Computed values

Task: estimate the r²SCAN+rVV10 result for Zn-site Ga in RuSc$_2$Zn$_4$ in P4/nmm, No. 129 (1/16 substitution).
Answer: electronic density of states near the Fermi level (within about 0.4 eV) 0.288 states/eV per atom